First-principles data

Task: estimate the r2SCAN+rVV10 result for monoclinic Ti3Te4 (space group C2/m, no. 12).
Answer: avg. Bader vol. (Ti) 11.9 Å^3 and avg. Bader vol. (Te) 34.2 Å^3

Task: estimate the HSE06 result for tetragonal U2N2Po (space group I4/mmm, no. 139).
Answer: calculated VBM–CBM gap 0.0 eV

Q: What does r2SCAN give for hexagonal Ag3In4 (space group P6/mmm, no. 191)?
A: The n(Ag 4d) per atom summed over filled states is 9.8, the centre of gravity of the occupied Ag 4d states with respect to the Fermi energy is -5.14 eV, the n(In 5s) per atom summed over filled states is 1.3, the centre of gravity of the occupied In 5s states with respect to the Fermi energy is -5.12 eV, the n(In 5p) per atom summed over filled states is 2.0 and the centre of gravity of the occupied In 5p states with respect to the Fermi energy is -3.66 eV.

Task: estimate the r2SCAN result for monoclinic CoNi2Ir8 (space group C2/m, no. 12).
Answer: DOS at the Fermi level (SOC included) 0.97 per eV per atom and SOC-corrected cohesive energy 5.89 eV/atom

Q: What does r2SCAN+U give for MgMnV(PO4)2F2 (space group P-1)?
A: The conduction-band effective mass along the [1−1−1] axis is 5.0 m₀.

Task: estimate the r2SCAN+rVV10 result for CsRb5H6 (space group C2/m).
Answer: m*_DOS (electrons) 0.84 m₀, effective density of states at the conduction band edge at 300 K 1.9e+19 cm^-3, splitting between the lowest and second-lowest conduction bands 0.69 eV, effective mass of holes 1.0 m₀, valence-band density-of-states effective mass 2.9 m₀ and N_v at 300 K 1.2e+20 cm^-3

Q: What does r2SCAN give for orthorhombic Zr2Co3Si4 (space group Cmce, no. 64)?
A: The avg. Bader vol. (Zr) is 12.9 Å^3, the avg. Bader vol. (Co) is 12.9 Å^3 and the avg. Bader vol. (Si) is 13.8 Å^3.

Task: estimate the r2SCAN result for cubic Ca3AuO (space group Pm-3m, no. 221).
Answer: DOS at the Fermi level (SOC included) 0.36 per eV per atom

Task: estimate the r2SCAN result for triclinic Na4Cr3UO14 (space group P-1, no. 2).
Answer: K/μ 1.99, longitudinal sound velocity v_L 3.75 km/s, transverse sound velocity 2.06 km/s, average sound velocity 2.30 km/s, characteristic Debye temperature Θ 281 K and minimal lattice thermal conductivity (k_min) 0.74 W m-1 K-1

Task: estimate the r2SCAN result for orthorhombic VSnSb (space group Fddd, no. 70).
Answer: DOS at the Fermi level (SOC included) 0.55 per eV per atom

Q: What does r2SCAN+rVV10 give for Sr6P2ON (space group C2/m)?
A: The Sr-4d N(E_F) per eV per Sr atom is 0.33, the P-3p N(E_F) per eV per P atom is 0.044, the O-2p N(E_F) per eV per O atom is 0.008 and the N-2p N(E_F) per eV per N atom is 0.014.

Q: What does r2SCAN give for triclinic AgCu2MgO2(SeO4)2 (space group P1, no. 1)?
A: The formation energy from the elements is -0.9 eV/atom.

Task: estimate the r2SCAN result for tetragonal YScZn2 (space group P4/mmm, no. 123).
Answer: ħω_p (intraband, unscreened) 3.93 eV, minimum Drude plasma frequency over polarization directions 2.77 eV, lowest plasmon energy 13.00 eV, solar absorptance α_s (opaque) 48 %, daylight transmittance of a 10 nm film 28 % and width of the photon-energy range with hyperbolic dispersion 0.00 eV

Q: What does r2SCAN give for Sr2HgOsO6 (space group R3)?
A: The m*_DOS (electrons) is 11 m₀, the effective density of states at the conduction band edge at 300 K is 8.6e+20 cm^-3, the energy offset of the next same-spin conduction band is 0.03 eV, the effective mass of holes is 13 m₀, the valence-band density-of-states effective mass is 10 m₀ and the N_v at 300 K is 8.1e+20 cm^-3.

Task: estimate the r2SCAN result for rhombohedral Sc4Ru2PtIn (space group R-3m, no. 166).
Answer: ħω_p (intraband, unscreened) 3.65 eV, minimum Drude plasma frequency over polarization directions 3.43 eV, lowest plasmon energy 12.88 eV, LSPR quality factor −ε′/ε″ (λ = 633 nm) 0.05, solar absorptance α_s (opaque) 42 % and daylight transmittance of a 10 nm film 36 %

Task: estimate the r2SCAN+rVV10 result for orthorhombic NaAuUSe3 (space group Cmcm, no. 63).
Answer: avg. Bader vol. (Na) 10.3 Å^3, avg. Bader vol. (Au) 23.4 Å^3, avg. Bader vol. (U) 20.2 Å^3 and avg. Bader vol. (Se) 31.5 Å^3